Simulation summary

compound  space group  case  method  remark  result
monoclinic As2 Co1 Fe1  P2₁/m  -  r2SCAN meta-GGA  -  ρ 8.15 g/cc; energy relative to competing phases 100 meV atom⁻¹; atomisation energy per atom 3.92 eV per atom; DOS at EF 0.40 per eV per atom
LuOs2  Fd-3m  -  r2SCAN meta-GGA  -  ρ 17.76 g/cc; atomisation energy per atom 7.20 eV per atom; DOS at EF 1.01 per eV per atom
rhombohedral Al3 Ni5 Si2  R3̄m  -  DFT (PBE)  -  magnetization M 0.0 μ_B/atom
cubic Er1 In1 Ru2  Fm3̄m  -  r2SCAN meta-GGA  4f moments left out  magnetization M 0.0 μ_B/atom
RbBa2Nb3O10  Cmcm  -  r2SCAN meta-GGA  -  atomic volume 16 Å³/atom
monoclinic ordered Hf₀.₅Zr₀.₅Cl₄  P2  -  r2SCAN+rVV10  -  magnetization M 0.0 μ_B/atom
Na3BiOsVO8  P1  -  r2SCAN meta-GGA  -  atomic volume 14 Å³/atom
cubic Zr₂C  -  -  r2SCAN meta-GGA  -  ΔEf -0.7 eV per atom
triclinic Hf1 Nb1 O7 Ta1  P1  without spin polarization  r2SCAN+rVV10  -  theoretical minimum direct band gap 3.05 eV
orthorhombic Ba1 Cs1 O4 Ta1  Pnma  -  HSEsol  -  theoretical band gap Eg 3.5 eV
VCrB4  R-3m  -  r2SCAN meta-GGA  -  B0 297 GPa
monoclinic As6 Fe5 Ni1  Cm  -  r2SCAN meta-GGA  -  ρ 7.52 g/cc; atomisation energy per atom 3.87 eV per atom; DOS at EF 0.366 per eV per atom
tetragonal BiCoO3  P4mm  -  DFT (PBE)  -  atomic volume 14 Å³/atom
orthorhombic ordered K₀.₅Na₀.₅CuO₂  Cmcm  -  r2SCAN+rVV10  -  B0 64 GPa
monoclinic Mn1 O7 V2  C2  -  r2SCAN+U  -  theoretical minimum direct band gap 2.07 eV
monoclinic As2 Cu4 P6 Si1  C2/c  -  HSE06 hybrid DFT  -  ΔEf -0.2 eV per atom
Ag2BiO4  I41/a  -  DFT (PBE)  -  ΔEf -0.5 eV per atom
NaMn2CuAs2  Pmmn  -  r2SCAN meta-GGA  -  maximum local magnetic moment 3.96 μ_B; saturation magnetization 0.00 T; energy of the lowest non-ferromagnetic order relative to the ferromagnetic state -423 meV per magnetic atom
rhombohedral La2 Rh3 Sc1  R3̄m  -  DFT (PBE)  -  atomic volume 21 Å³/atom
rhombohedral K1 Li6 O6 Ta1  R3̄m  -  r2SCAN meta-GGA  -  ρ 4.27 g/cc; energy relative to competing phases -41 meV atom⁻¹; atomisation energy per atom 4.91 eV per atom
TaReTe  P4/nmm  no spin  DFT (PBE)  -  ρ 11.97 g/cc; atomisation energy per atom 6.04 eV per atom; DOS at EF 0.61 per eV per atom
LiVO2F2  P21  -  r2SCAN+U  the crystal is unstable  oxidative stability limit versus lithium 4.11 V; reduction potential vs. Li 4.50 V
orthorhombic Cl2 O6 Sr1  Fdd2  -  r2SCAN meta-GGA  -  magnetization M 0.0 μ_B/atom
Ru2TaSi  Fm-3m  -  DFT (PBE)  -  magnetization M 0.0 μ_B/atom